wurtzite GaN in P63mc, Re on Ga's site, charge +1, spin 1/2, about Cs symmetry / HSE06 hybrid DFT / combined contribution of all gallium atoms to the net spin magnetisation: 0.08 electrons / combined contribution of all nitrogen atoms to the net spin magnetisation: 0.18 electrons / combined contribution of all rhenium atoms to the net spin magnetisation: 0.74 electrons
zinc-blende SiGe in F-43m, Ga on Si's site next to Ga on Si's site, an ordered alloy, charge -1, spin 1/2, about C2v symmetry / r2SCAN on HSE06 geometries (remark: the cell is far too small for this state) / combined contribution of all gallium atoms to the net spin magnetisation: 0.08 electrons / combined contribution of all germanium atoms to the net spin magnetisation: 0.56 electrons / combined contribution of all silicon atoms to the net spin magnetisation: 0.36 electrons
ordered Hf0.5Zr0.5O2 in Pc, Ga_Hf-H_i associate, polar orthorhombic polymorph, (001) planes occupied alternately by hafnium and zirconium, defect with net charge +1, electron spin 1/2 and symmetry close to C1 / PBEsol on HSE06 geometries (remark: a lower, rearranged state exists) / combined contribution of all gallium atoms to the net spin magnetisation: 0.00 electrons / combined contribution of all hydrogen atoms to the net spin magnetisation: 0.00 electrons / combined contribution of all hafnium atoms to the net spin magnetisation: -0.01 electrons / combined contribution of all oxygen atoms to the net spin magnetisation: 1.02 electrons / combined contribution of all zirconium atoms to the net spin magnetisation: -0.01 electrons
β-gallium oxide, Zn_Ga-Zn_Ga associate, net charge -1, spin state S = 1/2, lattice sites: Ga (4 × O, d_avg = 1.84 Å) and Ga (4 × O, d_avg = 1.84 Å), symmetry ~Cs / PBEsol on HSE06 geometries / combined contribution of all gallium atoms to the net spin magnetisation: -0.01 electrons / combined contribution of all oxygen atoms to the net spin magnetisation: 0.97 electrons / combined contribution of all zinc atoms to the net spin magnetisation: 0.04 electrons
3C-gallium phosphide, N_P-V_P associate, defect charge 0, electron spin 1/2, point symmetry ~C1 / HSE06 hybrid DFT (remark: this charge is never the stable one) / combined contribution of all gallium atoms to the net spin magnetisation: 0.64 electrons / combined contribution of all nitrogen atoms to the net spin magnetisation: 0.08 electrons / combined contribution of all phosphorus atoms to the net spin magnetisation: 0.28 electrons